Computed values

- cubic Be4O7Se (#216): PET-OMat-S+D3(BJ) (machine-learned potential) G_VRH 126.1 GPa, Young's modulus (Voigt–Reuss–Hill average) 309.9 GPa, elastic stiffness constant C11 299.7 GPa, elastic stiffness constant C12 136.0 GPa, elastic stiffness constant C44 168.4 GPa, VRH Poisson's ratio 0.229
- trigonal ordered Cd0.5Hg0.5Se0.75Te0.25 (#156): Stillinger-Weber (force field) G_VRH 21.21 GPa, Young's modulus (Voigt–Reuss–Hill average) 55.59 GPa, elastic stiffness constant C11 77.78 GPa, elastic stiffness constant C12 35.52 GPa, elastic stiffness constant C13 32.30 GPa, elastic stiffness constant C33 83.64 GPa
- orthorhombic AuLa2Si (#38): SevenNet-0 (machine-learned potential) G_VRH 15.40 GPa, Young's modulus (Voigt–Reuss–Hill average) 42.82 GPa, VRH Poisson's ratio 0.390, isotropic aggregate VP 3.367 km s⁻¹, polycrystalline transverse sound velocity 1.429 km s⁻¹, elastic Debye temperature θD 159.0 K
- tetragonal ordered Cs0.5Rb0.5HI2 (#97): PET-MAD-S 1.6 (machine-learned potential) G_VRH 5.38 GPa, Young's modulus (Voigt–Reuss–Hill average) 13.50 GPa, elastic stiffness constant C11 18.01 GPa, elastic stiffness constant C12 8.22 GPa, elastic stiffness constant C13 5.72 GPa, elastic stiffness constant C33 11.06 GPa
- monoclinic ordered Cs0.5Rb0.5AlS2 (#5): PET-MAD-S 1.6 (machine-learned potential) G_VRH 9.09 GPa, Young's modulus (Voigt–Reuss–Hill average) 23.17 GPa, Γ-point frequency of the computational cell's topmost phonon branch 523.0 cm-1, VRH Poisson's ratio 0.275, isotropic aggregate VP 3.251 km s⁻¹, polycrystalline transverse sound velocity 1.812 km s⁻¹
- TaVCN (P-3m1): PET-MAD-S 1.6 (machine-learned potential) G_VRH 188.7 GPa, Young's modulus (Voigt–Reuss–Hill average) 455.5 GPa, elastic stiffness constant C11 435.1 GPa, elastic stiffness constant C12 54.72 GPa, elastic stiffness constant C13 226.2 GPa, elastic stiffness constant C33 581.7 GPa
- monoclinic CGe2Si4Sn (#8): PET-OMAD-S (machine-learned potential) G_VRH 45.99 GPa, Young's modulus (Voigt–Reuss–Hill average) 117.6 GPa, Γ-point frequency of the computational cell's topmost phonon branch 697.0 cm-1, mixing enthalpy with respect to Cm SnSi6C and Cm SnGe6C 7.641 meV atom⁻¹, VRH Poisson's ratio 0.279, empirically predicted hardness HV 6.945 GPa
- tetragonal In2Lu3YZn2 (#107): SevenNet-l3i5 (machine-learned potential) (remark: doubtful: it relaxed to a cell whose proportions differ from the given one's by over 8%) G_VRH 15.47 GPa, Young's modulus (Voigt–Reuss–Hill average) 42.78 GPa, Γ-point frequency of the computational cell's topmost phonon branch 135.9 cm-1, mixing enthalpy with respect to P4/mmm Y2ZnIn and P4/mmm Lu2ZnIn 1.452 meV atom⁻¹, VRH Poisson's ratio 0.383, isotropic aggregate VP 3.093 km s⁻¹
- Zn2Ge2PAs3 (C2): MACE-MPA-0+D3(BJ) (machine-learned potential) G_VRH 29.77 GPa, Young's modulus (Voigt–Reuss–Hill average) 78.96 GPa, Γ-point frequency of the computational cell's topmost phonon branch 352.3 cm-1, VRH Poisson's ratio 0.326, isotropic aggregate VP 4.777 km s⁻¹, polycrystalline transverse sound velocity 2.426 km s⁻¹
- orthorhombic Al3AsP2 (#44): PET-OMAD-S (machine-learned potential) G_VRH 40.00 GPa, Young's modulus (Voigt–Reuss–Hill average) 102.4 GPa, VRH Poisson's ratio 0.280, empirically predicted hardness HV 6.040 GPa, isotropic aggregate VP 6.788 km s⁻¹, polycrystalline transverse sound velocity 3.753 km s⁻¹
- monoclinic Pb3S3SeSn (#8): DFT (PBEsol) G_VRH 29.35 GPa, Young's modulus (Voigt–Reuss–Hill average) 74.97 GPa, Γ-point frequency of the computational cell's topmost phonon branch 213.6 cm-1, mixing enthalpy with respect to C2/m Pb3SnS4 and C2/m Pb3SnSe4 4.252 meV atom⁻¹, VRH Poisson's ratio 0.277, isotropic aggregate VP 3.597 km s⁻¹
- cubic AlInLaY (#216): PET-MAD-S 1.6 (machine-learned potential) G_VRH 18.49 GPa, Young's modulus (Voigt–Reuss–Hill average) 49.72 GPa, elastic stiffness constant C11 61.14 GPa, elastic stiffness constant C12 49.50 GPa, elastic stiffness constant C44 38.01 GPa, VRH Poisson's ratio 0.345